Simulation summary

| crystal | symmetry | case | functional | remark | ¹³C Fermi contact term a [MHz] | dipolar part of the ¹³C hyperfine interaction, (A∥ − A_iso)/2 [MHz] | spin-up minus spin-down electron count in the atom's Voronoi cell [electrons] | site-projected net spin of s character (PAW sphere) [electrons] | p-orbital spin population in the atom's PAW sphere [electrons] |
|---|---|---|---|---|---|---|---|---|---|
| 4H-silicon carbide | P63mc | Mg_Si-Sc_Si, 4H polytype, charge +1, spin 2, on the hexagonal site of Si and the quasi-cubic site of Si, about Cs symmetry, nucleus: C with 3 Si at 1.85 to 1.87 Å and 1 Mg at 2.12 Å, 5.84 Å from the atom with the most spin, mean of 2 alike | HSE06 | the ground state is unsure | 10.1 | 11.4 | 0.490 | 0.015 | 0.269 |
| cubic diamond (carbon) | - | Os_C defect, charge -1, spin 1/2, about C3v symmetry, nucleus: C with 4 C at 1.50 to 1.56 Å and 1 Os at 2.49 Å, 2.49 Å from the atom with the most spin, mean of 3 alike | HSE06 | - | -10.7 | -0.69 | 0.010 | -0.002 | -0.005 |